Crystal	Space group	Method	Bulk modulus B [GPa]
orthorhombic Mg₅Se₄S	Immm, orthorhombic	DFT-r2SCAN	69
Ti2Zn2Al	Cmmm	DFT-r2SCAN	116